First-principles data

## tetragonal Pt3Cu2Al10 (space group I4/mmm, tetragonal), point defect Zn_Cu, sublattice concentration 1/4
HSE06 results
substitution energy: 0.53 eV

## tetragonal TaMo7 (space group P4/mmm, tetragonal)
r2SCAN results
lattice constant a: 4.475 Å
lattice constant c: 6.348 Å

## orthorhombic HfPdSi2 (space group Pmc21, orthorhombic)
PBEsol results
remark: without LO-TO splitting
highest zone-center phonon frequency: 356 cm-1

## monoclinic Ba2GeAs2 (space group P21/c, monoclinic), point defect Se_As (site 2 of 2), sublattice concentration 1/16
BEEF-vdW results
remark: doubtful: it includes the strain energy of another functional's geometry
substitution energy: -0.79 eV

## cubic LiScRhSb (space group F-43m, cubic), point defect Rh_Li[0], periodic cell with 64 atoms
PBEsol results
calculated gap between filled and empty levels: 0.072 eV

## Pd2Ni (space group I4/mmm)
SevenNet-0 (machine-learned potential) results
volume: 14.0 Å³/atom

## Y3PSbAs (space group C2/m)
PET-OMAD-S (machine-learned potential) results
bulk modulus: 75 GPa

## monoclinic MnCo2Ni12 (space group C2/m, monoclinic)
PBEsol results
calculated band gap: 0.00 eV

## orthorhombic Ni3Ag3Al2 (space group Pmm2, orthorhombic)
r2SCAN results
lattice constant a: 4.309 Å
lattice constant b: 5.459 Å
lattice constant c: 4.679 Å
density: 8.352 g/cm³
mean distance to the nearest neighbour: 2.611 Å
mean distance from Ni to its 12 nearest neighbours: 2.684 Å

## orthorhombic Co6GaAl5(010) slab (space group Cmmm, orthorhombic), 6.0 Å thin film
r2SCAN results
surface energy: 2.46 J/m2

## orthorhombic W5Ag(100) slab (space group Cmmm, orthorhombic), 9.1 Å thin film
SevenNet-l3i5 (machine-learned potential) results
surface energy: 2.87 J/m2

## hexagonal CaLaNi4Ge2 (space group P-6m2, hexagonal)
PBEsol results
formation energy: -0.52 eV/atom

## cubic Sc6Al2O(111) slab (space group Fm-3m, cubic), 20.2 Å thin film
r2SCAN+rVV10 results
surface energy: 1.57 J/m2

## tetragonal Rh5Pd (space group P4/mmm, tetragonal)
vdW-DF results
remark: doubtful: it includes the strain energy of another functional's geometry
formation energy: 0.08 eV/atom

## tetragonal Zr4RuRh (space group P4/mmm, tetragonal)
OFR2 results
density of states within about 0.2 eV of the Fermi level: 0.797 states/eV per atom

## tetragonal V2CoPd (space group P4/mmm, tetragonal), point defect Ag_Pd, sublattice concentration 1/8
HSE06 results
density of states within about 0.4 eV of the Fermi level: 0.667 states/eV per atom

## La2Pt2In (space group P4/mbm), Ga substituting for In, 1 in 6
PBEsol results
substitution energy: 0.28 eV

## hexagonal SrRh6GeAs3 (space group P-6m2, hexagonal), point defect Sb_As, sublattice concentration 1/9
r2SCAN results
density of states within about 0.4 eV of the Fermi level: 0.448 states/eV per atom

## orthorhombic Mg2La3Pt2AuIn(010) slab (space group Amm2, orthorhombic), 19.7 Å thin film
AM05 results
remark: doubtful: it includes the strain energy of another functional's geometry
surface energy: 1.33 J/m2

## Pd5Ag, (010) film, thickness of about 12 Å, with substitution of the outermost Pd by Au
HSE06 results
work function: 5.13 eV

## monoclinic Ti8C3N2(110) slab (space group C2/m, monoclinic), 5.1 Å thin film
LDA results
work function: 3.44 eV

## tetragonal Cu2InGaSe4 (space group I-4, tetragonal)
HSE06 results
density: 5.045 g/cm³
mean distance to the nearest neighbour: 2.339 Å
lattice constant a: 5.687 Å
lattice constant c: 12.77 Å
mean distance from In to its 4 nearest neighbours: 2.638 Å
mean distance from Ga to its 4 nearest neighbours: 2.453 Å

## GaAl4As3Sb2 (space group I-4m2), (100) surface, 6.2 Å film
r2SCAN results
calculated band gap: 0.24 eV

## trigonal NaBa3Ta2O9 (space group P-3m1, trigonal), point defect V_Ba[0] (site 2 of 2), periodic cell with 45 atoms
v2-sregTM results
density of states within about 0.4 eV of the Fermi level: 0.735 states/eV per atom

## CoPt2 (space group Cmcm)
PBEsol results
density of states within about 0.2 eV of the Fermi level: 0.990 states/eV per atom
spin polarisation near the Fermi level: -48.77 %
largest spin moment on one atom: 1.994 μB

## orthorhombic CrMoRu6Al4 (space group Amm2, orthorhombic)
r2SCAN+rVV10 results
density of states within about 0.4 eV of the Fermi level: 0.449 states/eV per atom
spin polarisation near the Fermi level: 25.56 %
largest spin moment on one atom: 2.356 μB

## tetragonal Li2BrI(110) slab (space group I-42d, tetragonal), 6.4 Å thin film
HSE06 results
calculated band gap: 5.56 eV

## CuAu-ordered CuInS2, point defect Pd_In, sublattice concentration 1/8
PBEsol results
remark: doubtful
substitution energy: 1.65 eV

## La2FeCoSn2N2 (space group P-4m2)
MACE-MPA-0 (machine-learned potential) results
volume: 18.0 Å³/atom

## rhombohedral Na2YInI6 (space group R3, rhombohedral), point defect Cd_Na (site 2 of 2), sublattice concentration 1/6
DD-RSH-CAM results
calculated gap between filled and empty levels: 1.735 eV
net spin moment of the cell: 1 μB
largest spin moment on one atom: 0.514 μB

## orthorhombic PtNi4CuAl4(010) slab (space group Amm2, orthorhombic), 5.7 Å thin film
HSE06 results
remark: doubtful: it includes the strain energy of another functional's geometry
surface energy: 1.89 J/m2

## triclinic Ir2Rh3NiPt (space group P-1, triclinic)
HISS results
calculated band gap: 0.00 eV